1. wurtzite GaN with Zn on 25% of the cation sites and Sn on 25% of the cation sites, stress-free, one quasi-random Ga24Zn12Sn12N48 cell: r²SCAN+rVV10 mean Ga charge state from Bader partitioning, positive for electron loss 1.65 e, mean Zn charge state from Bader partitioning, positive for electron loss 1.12 e, mean Sn charge state from Bader partitioning, positive for electron loss 2.02 e, mean N charge state from Bader partitioning, positive for electron loss -1.61 e